DFT results

| compound | space group | system | method | remark | surface energy per unit area [J/m2] |
|---|---|---|---|---|---|
| Ag3Al | C2/m | (100) surface, 6.0 Å film | GGA-PBEsol | - | 1.22 |
| cubic Ni6BSn2 | No. 225 | (111) face, slab thickness = 17.4 Å | r²SCAN+rVV10 | - | 1.65 |
| SrCaZn2Si2 | P-3m1 | (11-20) surface, 8.4 Å film | r²SCAN | - | 1.10 |
| GaBAs2 | P3m1 | (11-20) surface, 3.7 Å film | HSE | - | 0.37 |
| tetragonal Co-Cu compound Co8Cu | No. 139 | (001) face, slab thickness = 5.2 Å | HSE | doubtful: it includes the strain energy of another functional's geometry | 1.63 |
| monoclinic Cu2CdGeS3Te | No. 8 | (010) face, slab thickness = 7.9 Å | GGA-PBEsol | - | 0.48 |
| rhombohedral Ta4C2N | No. 166 | (11-20) face, slab thickness = 6.2 Å | MACE-MPA-0 (machine-learned potential) | - | 2.64 |
| orthorhombic Ru-Ir compound Ru3Ir | No. 59 | (100) face, slab thickness = 4.3 Å | GGA-PBEsol | - | 2.95 |
| ZrNi5Al4 | P4/mmm | (110) surface, 6.1 Å film | PET-OMat-S (machine-learned potential) | - | 1.49 |
| tetragonal ordered ZrIn0.5Al0.5 | No. 119 | (100) face, slab thickness = 10.4 Å | PET-OMat-S (machine-learned potential) | - | 1.44 |
| orthorhombic Ti-Ta-W compound TiTaW2 | No. 44 | (010) face, slab thickness = 9.0 Å | LDA | doubtful: it includes the strain energy of another functional's geometry | 2.92 |
| tetragonal strontium palladium gallium silicide (SrPd2GaSi) | No. 129 | (100) face, slab thickness = 4.3 Å | r²SCAN | - | 0.96 |
| orthorhombic Mg-Ru-Ga compound MgRuGa | No. 38 | (100) face, slab thickness = 10.5 Å | HISS | doubtful: it includes the strain energy of another functional's geometry | 1.46 |
| rhombohedral cesium lead arsenide (CsPbAs) | No. 160 | (010) face, slab thickness = 19.6 Å | r²SCAN | - | 0.31 |
| AgTlI2 | I4/mcm | (100) surface, 4.1 Å film | MACE-MPA-0 (machine-learned potential) | - | 0.06 |
| orthorhombic Nb-Mo-Al compound Nb6Mo5Al | No. 71 | (001) face, slab thickness = 6.8 Å | r²SCAN+SOC | doubtful: it includes the strain energy of another functional's geometry | 2.86 |
| tetragonal Sr-Au-Zn-Ga compound SrAu2ZnGa | No. 119 | (100) face, slab thickness = 6.4 Å | HSE | doubtful: it includes the strain energy of another functional's geometry | 0.81 |
| trigonal calcium lead telluride (CaPb2Te3) | No. 164 | (11-20) face, slab thickness = 11.3 Å | LDA | doubtful: it includes the strain energy of another functional's geometry | 0.58 |
| hexagonal ordered BaZnSi0.5Sn0.5 | No. 187 | (11-20) face, slab thickness = 9.0 Å | HSE | doubtful: it includes the strain energy of another functional's geometry | 0.67 |
| monoclinic beryllium cadmium mercury telluride (BeCdHgTe3) | No. 8 | (010) face, slab thickness = 10.9 Å | r²SCAN-L | doubtful: it includes the strain energy of another functional's geometry | 0.19 |
| rhombohedral platinum palladium silver boride (PtPdAgB) | No. 160 | (11-20) face, slab thickness = 6.1 Å | r²SCAN+SOC | doubtful: it includes the strain energy of another functional's geometry | 1.39 |
| orthorhombic yttrium nickelate (YNiO3) | No. 62 | (001) face, slab thickness = 7.7 Å | CHGNet 0.3.0 (machine-learned potential) | - | 0.94 |
| orthorhombic Ru-Rh-Pt-Al compound RuRhPtAl3 | No. 38 | (010) face, slab thickness = 6.2 Å | LDA | doubtful: it includes the strain energy of another functional's geometry | 2.45 |
| tetragonal In2AsBi | No. 122 | (110) face, slab thickness = 6.9 Å | GGA-PBEsol | - | 0.45 |
| Co2PtTe6 | P-31m | (11-20) surface, 6.7 Å film | HSE | doubtful: it includes the strain energy of another functional's geometry | 0.77 |
| monoclinic Pt-Au-Zn compound Pt2AuZn6 | No. 12 | (010) face, slab thickness = 7.6 Å | PET-MAD-S 1.6 (machine-learned potential) | - | 1.30 |
| CuCdAlS3 | Cm | (010) surface, 5.7 Å film | GGA-PBEsol | - | 0.54 |
| tetragonal strontium iridium cobalt boride (SrIrCoB2) | No. 119 | (100) face, slab thickness = 7.5 Å | LDA | doubtful: it includes the strain energy of another functional's geometry | 2.14 |
| ZrTiO4 | I41md | (110) surface, 4.7 Å film | r²SCAN+rVV10 | - | 1.20 |
| orthorhombic Zr-Ru-In compound ZrRuIn | No. 63 | (010) face, slab thickness = 11.8 Å | WC | doubtful: it includes the strain energy of another functional's geometry | 1.03 |
| FeB-type LaSi | Pnma | (001) surface, 9.0 Å film | PET-MAD-S 1.6 (machine-learned potential) | - | 1.25 |
| orthorhombic dihafnium nitride (Hf2N) | No. 58 | (010) face, slab thickness = 13.6 Å | GGA-PBEsol | - | 2.77 |